Simulation summary

Q: What does DFT (r2SCAN) give for the (100) surface of Ti5In (space group Cmmm) (8.2 Å film)?
A: The surface energy is 1.8 J/m2.

Q: What does HISS+SOC give for the (001) surface of Rh2B (space group Pnnm, orthorhombic) (9.4 Å thick film) (remark: doubtful: it includes the strain energy of another functional's geometry)?
A: The surface energy is 2.7 J/m2.